SnAu$_5$ (R32, No. 155) by DFT-PBEsol -> formation energy -0.06 eV per atom [observed: formation enthalpy = -34.8 kJ/mol (ζ′, hcp)]
Bi12NiTa3O28 (P1) by DFT-r2SCAN -> density 9.22 g/cm³, energy above competing phases 42 meV/atom, cohesive energy 4.76 eV/atom
NbMg$_2$N$_3$ (C2/c, No. 15) by DFT-r2SCAN -> density 4.88 g/cm³, energy above competing phases 17 meV/atom, cohesive energy 5.26 eV/atom
Ba2FeGe2O7 (P-421m) by DFT-r2SCAN -> shear modulus 33 GPa, Young's modulus 87 GPa
perovskite InBiO$_3$ (Pna2$_1$, No. 33) by the study of doping limits (r²SCAN+rVV10, against HSE06's band edges) -> n-type doping limit below the conduction-band bottom 1.33 eV, p-type doping limit above the valence-band top 0.99 eV
Be8GaSn7As16 (I-4) by r²SCANh -> theoretical band gap 0.00 eV
Hg$_7$Cu$_{16}$SrGe$_8$S$_{32}$ (Cm, No. 8) by r²SCANh -> volume 20.1 Å³ per atom
In$_3$Bi$_2$S$_7$ (Cmc2$_1$, No. 36) by HSE06 with spin-orbit coupling -> narrowing of HSE06's band gap by spin-orbit coupling 0.00 eV
LaSbTe (P4/nmm, No. 129) by DFT-r2SCAN -> density 6.81 g/cm³, energy above competing phases 8 meV/atom, cohesive energy 4.39 eV/atom, states at Fermi level 0.22 per eV per atom
tetragonal TaNaO$_3$ (P4/mbm, No. 127) by DFT-r2SCAN -> bulk modulus 155 GPa
Sn$_2$PtRhSr (P4/nmm, No. 129) by DFT-r2SCAN -> shear modulus 36 GPa, Young's modulus 98 GPa
chalcopyrite InLiTe$_2$ by DFT-r2SCAN (remark: no self-trapped carrier was found) -> hole self-trapping energy 0.00 eV